Calculated properties

WO3 (Pm-3m), -4.5% uniaxial strain along [001] by SevenNet-l3i5 (machine-learned potential) -> E_strain 61.40 meV per atom, axial stress under uniaxial loading (tensile positive) -32.26 GPa
zinc-blende indium arsenide (F-43m), under uniaxial strain of +1% in the [111] direction by PET-MAD-S 1.6+D3(BJ) (machine-learned potential) -> E_strain 0.744 meV per atom, axial stress under uniaxial loading (tensile positive) 0.840 GPa
4H hexagonal silver, shear strain of +4.5% between the [0001] and [11-20] directions by EAM (force field) -> E_strain 2.509 meV per atom, shear stress 1.025 GPa
MgO3Zn2 (I-4m2), (100)-plane biaxial strain: +0.5% by rigid-ion Morse (force field) -> E_strain 0.390 meV per atom, average in-plane stress (tensile positive) 1.063 GPa
AsLiMg (F-43m), under uniaxial strain of +1.5% in the [001] direction by PBE -> E_strain 1.108 meV per atom, axial stress under uniaxial loading (tensile positive) 1.250 GPa
AgAu3Pd2 (C2/m), (001)-plane biaxial strain: +1% by PBEsol (remark: doubtful: two programs disagree under PBEsol) -> E_strain 2.498 meV per atom
Ca2SnO4 (Pbam), +1.2% shear strain between [100] and [010] by PBE -> E_strain 0.416 meV per atom, shear stress 0.812 GPa
Ag9AuIn2 (P4/mmm), (100)-plane biaxial strain: +2.4% by MACE-MPA-0 (machine-learned potential) -> E_strain 3.197 meV per atom, average in-plane stress (tensile positive) 1.034 GPa
GeSi (P-3m1), (11-20)-plane biaxial strain: +2.4% by PET-OMat-S (machine-learned potential) -> E_strain 12.87 meV per atom, average in-plane stress (tensile positive) 3.758 GPa
LuO3Sc (P3m1), (0001)-plane biaxial strain: +2.4% by PBE (remark: doubtful) -> E_strain 11.77 meV per atom
PtW (P4/mmm), under uniaxial strain of -1.5% in the [110] direction by PET-OMat-S (machine-learned potential) -> E_strain 2.058 meV per atom, axial stress under uniaxial loading (tensile positive) -2.833 GPa
Pb2STe (Pmm2), (100)-plane biaxial strain: -1.5% by r²SCAN -> E_strain 3.412 meV per atom, average in-plane stress (tensile positive) -1.123 GPa
stannite Cu2CdGeSe4 (I-42m), +1.5% biaxial strain in the (110) plane by PBEsol -> E_strain 3.361 meV per atom, average in-plane stress (tensile positive) 1.629 GPa
layered perovskite cesium antimony bromide, under uniaxial strain of +2% in the [1-100] direction, other dimensions fixed by PBE -> E_strain 0.658 meV per atom, axial stress under uniaxial loading (tensile positive) 0.252 GPa
h-boron nitride (P63/mmc), under uniaxial strain of +1.6% in the [11-20] direction, other dimensions fixed by LDA -> E_strain 6.090 meV per atom, axial stress under uniaxial loading (tensile positive) 14.17 GPa
alpha-AuF6O2, under uniaxial strain of -1% in the [100] direction by rev-vdW-DF2 -> E_strain 0.186 meV per atom, axial stress under uniaxial loading (tensile positive) -0.209 GPa
Al2InGaTeSe3, sheet, +1% biaxial strain in its plane by PET-OMat-S (machine-learned potential) -> E_strain 1.569 meV per atom, mean in-plane stress (σ_xx + σ_yy)/2 (negative in compression) 0.731 N/m
CdMg2O4Zn (Pm), (001)-plane biaxial strain: -0.8% by PBEsol -> E_strain 0.860 meV per atom, average in-plane stress (tensile positive) -1.208 GPa
1T-hafnium disulfide, shear strain of +2.25% between the [1-100] and [11-20] directions by LDA -> E_strain 2.049 meV per atom, shear stress 1.403 GPa
Ge5N8Si (I-4), (001)-plane biaxial strain: -0.5% by PBEsol -> E_strain 0.516 meV per atom, average in-plane stress (tensile positive) -1.199 GPa
rutile (titanium dioxide), (001)-plane biaxial strain: -1% by PET-MAD-S 1.6 (machine-learned potential) -> E_strain 2.386 meV per atom, average in-plane stress (tensile positive) -3.740 GPa
wurtzite CuI (P63mc), +2% uniaxial strain along [0001] by AM05 -> E_strain 1.897 meV per atom
PZT 50/50 (P4mm), (100)-plane biaxial strain: -1% by PET-MAD-S 1.6+D3(BJ) (machine-learned potential) -> E_strain 1.762 meV per atom, average in-plane stress (tensile positive) -2.206 GPa
HgS4Zn3 (P3m1), (0001)-plane biaxial strain: -0.75% by PET-OMat-S (machine-learned potential) -> E_strain 0.880 meV per atom, average in-plane stress (tensile positive) -0.882 GPa
F4HgMg (Cmmm), (100)-plane biaxial strain: -1.6% by LDA -> E_strain 6.294 meV per atom, average in-plane stress (tensile positive) -4.300 GPa
LaYCu2Sb4 (P4mm), -2.4% biaxial strain in the (110) plane by SevenNet-l3i5 (machine-learned potential) -> E_strain 8.615 meV per atom, average in-plane stress (tensile positive) -2.486 GPa
AgBr4CuRb (P42/mmc), (100)-plane biaxial strain: -1% by PET-OMat-S (machine-learned potential) -> E_strain 0.556 meV per atom, average in-plane stress (tensile positive) -0.244 GPa
anatase-type ZrO2 (I41/amd), +2% biaxial strain in the (001) plane by r²SCAN -> E_strain 9.383 meV per atom, average in-plane stress (tensile positive) 5.221 GPa
Ba2O6SnTi (P4/mmm), (001)-plane biaxial strain: -1% by r²SCAN -> E_strain 3.192 meV per atom, average in-plane stress (tensile positive) -3.519 GPa
tetragonal strontium titanate, under uniaxial strain of +1% in the [001] direction by rigid-ion Morse (force field) (remark: doubtful) -> E_strain 0.616 meV per atom, axial stress under uniaxial loading (tensile positive) 1.631 GPa
ferroelectric lithium niobate, under uniaxial strain of -1% in the [1-100] direction by MACE-MPA-0+D3(BJ) (machine-learned potential) -> E_strain 0.508 meV per atom, axial stress under uniaxial loading (tensile positive) -1.534 GPa
K3Nb2O9Ta (Amm2), +4.5% (100) biaxial strain, out-of-plane dimension fixed by r²SCAN -> E_strain 31.47 meV per atom, average in-plane stress (tensile positive) 7.319 GPa